* GaInCu2Te4 in No. 82, electrons as charge carriers: r²SCAN+SOC (remark: The undoped crystal's own electrons and holes change the coefficient by 10 μV/K or more up to 10¹⁸ per cm³ at 900 K, and the second set's often at heavier doping and lower temperature too. Those values hang on the gap, and on giving electrons and holes the same relaxation time. r2SCAN usually makes a gap too narrow. HSE06 gives these bands a gap of 1.00 eV) Seebeck coefficient at 300 K (doping 1e+18 per cm³) -163 μV/K, Seebeck coefficient at 300 K (doping 1e+19 per cm³) -89 μV/K, Seebeck coefficient at 300 K (doping 1e+20 per cm³) -75 μV/K